formula, functional, remark, result
B/h-BN (one atom on a pristine free-standing monolayer), r2SCAN+rVV10, bonds of the sheet break open; the atom probably desorbs more easily than it passes; changing places with one of the sheet's atoms may be far easier, zero-point correction to the barrier to pass through the sheet from where it lands 0.05 eV
system of one C atom and an unsupported 1H-WS2 monolayer with one vacant S site in its upper face, r2SCAN+rVV10, "bonds of the sheet break open; only between two bound sites, not for getting free", zero-point correction to the barrier to pass through the sheet from where it lands (from above) -0.02 eV
single O atom on a pristine freestanding 1H-MoS2 monolayer, r2SCAN+rVV10, bonds of the sheet break open, zero-point correction to the barrier to pass through the sheet from where it lands -0.01 eV
one Cl atom on free-standing monolayer h-BN with a divacancy, r2SCAN+rVV10, "bonds of the sheet break open; only between two bound sites, not for getting free; leaving the opening costs more", zero-point correction to the barrier to pass through the sheet from where it lands 0.00 eV
one B atom on free-standing pristine hexagonal bilayer SiO2, r2SCAN+rVV10, -, zero-point correction to the barrier to pass through the sheet from where it lands 0.00 eV
unsupported single-layer h-BN containing one B monovacancy (V_B) with a single P atom on it, r2SCAN+rVV10, "only between two bound sites, not for getting free; leaving the opening costs more", zero-point correction to the barrier to pass through the sheet from where it lands -0.01 eV
one F atom on free-standing monolayer h-BN with a single B vacancy, r2SCAN+rVV10, "only between two bound sites, not for getting free; leaving the opening costs more", zero-point correction to the barrier to pass through the sheet from where it lands 0.00 eV
one Se atom on free-standing monolayer h-BN with a single B vacancy, r2SCAN+rVV10, "only between two bound sites, not for getting free; leaving the opening costs more", zero-point correction to the barrier to pass through the sheet from where it lands -0.01 eV